* Nb(CO) on Si-terminated NbSi2(10-12): rev-vdW-DF2 (remark: this method missed its lab check; the surface itself rearranges) formation energy ΔEf with respect to solid niobium and gaseous CH4, H2O and H2 1.13 eV